Simulation summary

Within r2SCAN meta-GGA, Mg4Ta2Pd3Pt3 in Pmma (2 + 2 superlattice) is found to have a formation energy per atom of -0.69 eV atom⁻¹.